Calculated properties

[DFT (r2SCAN)] CaYS2, (110) film, about 11 Å thick ({100} on the underlying cubic axes): density of states within about 0.2 eV of the Fermi energy = 0.273 states/eV per atom
[hybrid DFT (HSE06)] Ca3Zn2Ge4 in C2/m, (010) surface, 6.3 Å film: density of states within about 0.2 eV of the Fermi energy = 0.402 states/eV per atom
[DFT (r2SCAN)] SrLa3Al8 in Cm, La_Al[0] defect (site 1 of 4), vs. pure elements, 36 atoms/cell: E_f = 1.83 eV
[DFT-PBEsol] Zr3CN in R3m, Ti_Zr defect (next to 3 N), 1-in-21 replacement: density of states within about 0.4 eV of the Fermi energy = 0.545 states/eV per atom, spin polarization near the Fermi level = -2.50 %, total spin moment per cell = 1.388 μB, maximum spin magnetic moment on a single atom = 0.062 μB
[DFT (r2SCAN)] NiAu2CuSn2 in Immm, (100)-oriented surface, film thickness 7.9 Å (remark: doubtful): density of states within about 0.2 eV of the Fermi energy = 0.373 states/eV per atom
[hybrid DFT (HSE06)] Ta3ZnC2 in P63/mmc, Ti_Ta defect (6-fold site), 1-in-24 replacement (remark: doubtful: it includes the strain energy of another functional's geometry): substitution energy = -0.76 eV
[hybrid DFT (HSE06)] Cd2HgTe3 in Imm2, (010)-oriented surface, film thickness 6.9 Å: calculated VBM–CBM gap = 1.84 eV
[DFT-PBEsol] SrPdP in I41md, Cl_P defect, 1-in-10 replacement: substitution energy = -0.43 eV
[mTASK] AgAuO3 in Cc: calculated VBM–CBM gap = 1.27 eV
[DFT (r2SCAN)] K2SnBr4 in C2/m, (100)-oriented surface, film thickness 6.2 Å: calculated direct band gap = 3.344 eV
[DFT (r2SCAN)] Ti3TaNb, (110) film, about 10 Å thick (on the ordered crystal's own axes), with Hf for the outermost Nb: density of states within about 0.2 eV of the Fermi energy = 1.473 states/eV per atom
[SevenNet-0 (machine-learned potential)] Ba2SrCaP2O in Immm: incompressibility = 47 GPa
[DFT (r2SCAN)] MgGeAsP in I212121: calculated VBM–CBM gap = 1.58 eV
[HISS] Rb2CuAuCl2Br4 in I4/mmm, (100)-oriented surface, film thickness 3.7 Å: calculated VBM–CBM gap = 2.09 eV
[r2SCAN+SOC] TiNb2Mo5 in I4/mmm (remark: doubtful: it includes the strain energy of another functional's geometry): formation enthalpy = -0.11 eV per atom
[r2SCAN+D3(BJ)] WMoSSe3 in P21/m: CBM effective mass = 0.83 mₑ
[DFT (LDA)] NbSn2 in I4/mcm: density of states within about 0.2 eV of the Fermi energy = 0.650 states/eV per atom
[DFT-PBEsol] Ta3W3Mo2 in Amm2, V substituting for Ta (next to 2 Mo, 2 Ta and 4 W), 1 in 12: substitution energy = 0.13 eV
[hybrid DFT (HSE06)] HgZn2S3, (11-20) thin film, ~8 Å thick, indexed on the ordered crystal's axes, outermost S replaced by Se: calculated direct band gap = 2.646 eV
[DFT-PBEsol] Ti5MnIr6 in Immm: density of states within about 0.4 eV of the Fermi energy = 0.602 states/eV per atom, spin polarization near the Fermi level = -5.77 %, maximum spin magnetic moment on a single atom = 2.115 μB
[hybrid DFT (HSE06)] calcium carbonate-IIIb, (010)-oriented surface, film thickness 12.1 Å (remark: doubtful: it includes the strain energy of another functional's geometry): surface energy γ = 0.42 J/m2 [experiment: CaCO3 (R-3c): surface energy 0.23 J/m² (single crystal, solid-vapour)]
[hybrid DFT (HSE06)] TiMo4 in R-3m, (0001) surface, 13.6 Å film (remark: doubtful: it includes the strain energy of another functional's geometry): surface energy γ = 3.07 J/m2
[DFT-PBEsol] Mg3S2Se in Immm, P substituting for S, 1 in 18 (remark: doubtful): calculated max. energy gap near E_F = 1.823 eV
[DFT-PBEsol] Nb2FeB2 in P4/mbm, Ru_Fe defect, 1-in-6 replacement: density of states within about 0.4 eV of the Fermi energy = 0.506 states/eV per atom, spin polarization near the Fermi level = 26.12 %, total spin moment per cell = 9.043 μB, maximum spin magnetic moment on a single atom = 1.751 μB
[DFT (LDA)] CrPS3Te, Co_Cr defect in a sheet, 1-in-6 replacement: valence band maximum below the vacuum level = 5.62 eV
[DFT (r2SCAN)] ZnSn4 in Ccce, (110)-oriented surface, film thickness 11.3 Å: mean distance to the closest neighbouring atom = 2.801 Å, separation of the film's two opposite outermost atomic planes = 9.989 Å, min. internuclear distance = 2.708 Å
[PBEsol+SOC] CeAgCd2 in Fm-3m, V_Ce[0] defect, supercell of 32 atoms: total spin moment per cell = 4.039 μB, maximum spin magnetic moment on a single atom = 0.637 μB, maximum absolute local orbital moment = 0.754 μB
[MACE-MPA-0 (machine-learned potential)] MoSiC2 in P-4m2: incompressibility = 154 GPa
[DFT-PBEsol] Rb2NbO3F, (100) thin film, thickness ~10 Å, Cs replacing the outermost Rb atoms: E_vac − E_CBM = 3.17 eV
[DFT-PBEsol] titanium in P6/mmm, Mn_Ti defect (11-fold site), 1-in-36 replacement: substitution energy = 0.12 eV
[GAM] AuAg5 in P-62m, (10-10) surface, 12.9 Å film (remark: doubtful: it includes the strain energy of another functional's geometry): surface energy γ = 0.71 J/m2
[DFT-PBEsol] Cu3AsS4 in P-43m, Nb_Cu defect, 1-in-12 replacement: substitution energy = -1.10 eV